crystal; space group; case; method; remark; result
ordered Ta0.5Nb0.5P; Imm2, No. 44; +1.2% biaxial strain in the (010) plane; r2SCAN meta-GGA; -; lowest optical phonon at the zone centre (negative if imaginary) 156.8 cm⁻¹
Al2PSb; P3m1; -; PET-MAD-S 1.6 (machine-learned potential); -; lowest optical phonon at the zone centre (negative if imaginary) 77.49 cm⁻¹
MnCoPdNi; Pmm2, No. 25; +1.5% biaxial strain in the (001) plane; GGA-PBEsol; -; "longest distance from Mn to its first shell of neighbours 2.741 Å; strain normal to the (001) plane -0.982 %"
NbW; Cmmm, No. 65; -; DFT-LDA; -; lowest optical phonon at the zone centre (negative if imaginary) 172.6 cm⁻¹
Li3Mn6O13; C2/m, No. 12; -; PBE+U; -; magnetic moment 0.86 μB per atom
ordered Mg0.5Zn0.5F2; Cmmm, No. 65; +4.5% shear strain between [010] and [001]; GW (G0W0@PBE); -; calculated band gap 8.74 eV
CaCo2O4; Fd-3m; -; r2SCAN meta-GGA; -; volume 10.7 Å³ per atom
WMn; R-3m, No. 166; -; GGA-PBEsol; "not the ground state; doubtful"; magnetic moment 0.56 μB per atom